DFT results

Q: What does r²SCAN+rVV10 give for Mg5CrNi2O8 (P4/mmm)?
A: The atomic volume is 9 Å³ per atom.